Computed values

At the r2SCAN meta-GGA level, YAlB4(131) surface [Cmmm] shows a surface energy of 2.0 J/m². At the r2SCAN+rVV10 level, Cs3LiMgSe2I2(105) surface [I-4m2] shows a surface energy of 0.4 J/m². At the r2SCAN meta-GGA level, the (10-10) surface of VMo2 [P-3m1] shows a surface energy of 3.2 J/m². According to r2SCAN meta-GGA, BaSr3In6Ga2Ge15(02-21) surface [R3] (remark: may be polar) has a surface energy of 0.7 J/m².